Simulation summary

compound  symmetry  theory  result
AuPO3  R32  PBE  ρ 2.67 g cm⁻³; E_compound − E_competing phases 46 meV per atom; crystal binding energy relative to isolated atoms 4.56 eV/atom
Eu₂Nb₂O₇  No. 227  r2SCAN  ρ 6.74 g cm⁻³; E_compound − E_competing phases 23 meV per atom; crystal binding energy relative to isolated atoms 6.54 eV/atom; electronic density of states at the Fermi level N(EF) 0.94 per eV per atom